| Compound | Space group | Case | Theory | Result |
|---|---|---|---|---|
| K | Im-3m | - | revPBE+D3 | mean density of states in a window of roughly ±0.4 eV centred on EF 0.765 states/eV per atom |
| Ag(111) surface | - | film thickness 9.6 Å | revPBE | mean density of states in a window of roughly ±0.2 eV centred on EF 0.296 states/eV per atom |